DFT results

According to DFT (r2SCAN), As at the Σ3 (110) twist grain boundary in bcc Mo (substituting on the most open Mo site, one solute atom per 0.84 nm²) (remark: this method missed its lab check) has a solute binding energy relative to a substitutional site in bulk Mo, negative if bound of -0.07 eV.